DFT results

LDA gives antipolar o-HfO2 (Pbca) with 3.12% anion-site C doping compensated by V_O on 3.12% of O sites (Hf32C2O60 supercell, cell shape and volume relaxed to zero stress) (remark: not checked against measurements) a shortest pseudocubic lattice parameter of 4.979 Å, an intermediate pseudo-cubic cell parameter of 5.025 Å and a longest pseudocubic lattice constant of 5.154 Å.
rev-vdW-DF2 predicts that the reaction MoH2Cp2* → MoHCp2* + H* on Mo(321) precovered with 10.8 NH per nm² (1.67 nm² surface supercell) (remark: this method missed its lab check on clean surfaces' barriers; no saddle, as the path falls straight to the products) has a maximum energy along the proposed reaction path, relative to the gas-phase reactant of -0.34 eV.